Calculated properties

HO₂ adsorbed on silanol-terminated α-cristobalite SiO₂(101), 4.9 single (non-geminal) silanols per nm², undissociated, 0.61 molecules/nm² by r²SCAN+rVV10 (remark: this method missed its lab check) → adsorption energy, negative when adsorption is favourable -0.76 eV